{"formula": "orthorhombic perovskite MoSrO3", "sg": "Imma", "case": "+0.8% biaxial strain in the (001) plane", "xc": "PET-OMAD-S (machine-learned potential)", "elastic strain energy [meV per atom]": 1.222, "mean in-plane stress (negative in compression) [GPa]": 2.082}